Computed values

[DFT-r2SCAN] BaZn2Sb2 [Pnma], (010) surface, 9.0 Å film: average nearest-neighbor distance ⟨d_NN⟩ = 2.797 angstrom, z_max − z_min of the slab's atomic positions = 7.237 angstrom, minimum atomic pair distance r_min = 2.601 angstrom
[DFT-r2SCAN] LaBiO3(100) surface [Pnma], 9.7 Å thick film: average nearest-neighbor distance ⟨d_NN⟩ = 2.164 angstrom, z_max − z_min of the slab's atomic positions = 8.244 angstrom, minimum atomic pair distance r_min = 2.100 angstrom
[DFT-r2SCAN] AuO(110) surface [P21/c], 10.9 Å thick film: average nearest-neighbor distance ⟨d_NN⟩ = 2.010 angstrom, z_max − z_min of the slab's atomic positions = 9.166 angstrom, minimum atomic pair distance r_min = 1.958 angstrom
[DFT-PBEsol] MnPt2Al4(10-11) surface [R-3m], 10.8 Å thick film: average nearest-neighbor distance ⟨d_NN⟩ = 2.490 angstrom, z_max − z_min of the slab's atomic positions = 9.786 angstrom, minimum atomic pair distance r_min = 2.421 angstrom
[DFT-r2SCAN] MgScS2 [R-3m], (11-20) surface, 3.6 Å film: average nearest-neighbor distance ⟨d_NN⟩ = 2.423 angstrom, z_max − z_min of the slab's atomic positions = 2.096 angstrom, minimum atomic pair distance r_min = 2.414 angstrom
[DFT-HSE06] RbLi2F3(100) surface [I4/mmm], 3.8 Å thick film: average nearest-neighbor distance ⟨d_NN⟩ = 1.974 angstrom, z_max − z_min of the slab's atomic positions = 2.090 angstrom, minimum atomic pair distance r_min = 1.791 angstrom
[DFT-r2SCAN] Ni2As [Fm-3m], (111) surface, 9.3 Å film: average nearest-neighbor distance ⟨d_NN⟩ = 2.274 angstrom, z_max − z_min of the slab's atomic positions = 6.839 angstrom, minimum atomic pair distance r_min = 2.237 angstrom
[DFT-r2SCAN] Co2Hf3Si4 [C2/m], (110) surface, 3.6 Å film: average nearest-neighbor distance ⟨d_NN⟩ = 2.335 angstrom, z_max − z_min of the slab's atomic positions = 2.352 angstrom, minimum atomic pair distance r_min = 2.255 angstrom
[DFT-HSE06] lakargiite (calcium zirconium trioxide), (001) face, 11.1 Å thick film: average nearest-neighbor distance ⟨d_NN⟩ = 2.085 angstrom, z_max − z_min of the slab's atomic positions = 10.03 angstrom, minimum atomic pair distance r_min = 1.927 angstrom
[DFT-r2SCAN] Hf3ZrC2N2(11-20) surface [R3m], 4.8 Å thick film: average nearest-neighbor distance ⟨d_NN⟩ = 2.182 angstrom, z_max − z_min of the slab's atomic positions = 3.312 angstrom, minimum atomic pair distance r_min = 2.115 angstrom
[DFT-r2SCAN] NiAs-type cobalt monoantimonide(11-20) surface [P63/mmc], 3.8 Å thick film: average nearest-neighbor distance ⟨d_NN⟩ = 2.508 angstrom, z_max − z_min of the slab's atomic positions = 2.724 angstrom, minimum atomic pair distance r_min = 2.508 angstrom
[DFT-HSE06] Cu2HgSiS3Se [Cm], (010) surface, 7.8 Å film: average nearest-neighbor distance ⟨d_NN⟩ = 2.222 angstrom, z_max − z_min of the slab's atomic positions = 7.758 angstrom, minimum atomic pair distance r_min = 2.057 angstrom